Simulation summary

Compound & Symmetry & System & Functional & Energy difference ΔE with respect to the Ima2 arrangement having 71% dissimilar-atom pairs [meV/atom] \\
\hline
SSeSn & Ima2 & ordered Ima2 structure with 57% unlike-atom pairs & PET-OMat-S+D3(BJ) (machine-learned potential) & -2.100 \\